Si(100)-(2×1) surface made up of H–Si–Si–NH₂ dimers with all NH₂ groups on one side of the row, band of the scissor of NH2 bonded to Si (4 modes per cell), 1.2 nm² cell; rev-vdW-DF2; intensity-weighted average harmonic wavenumber 1525 1/cm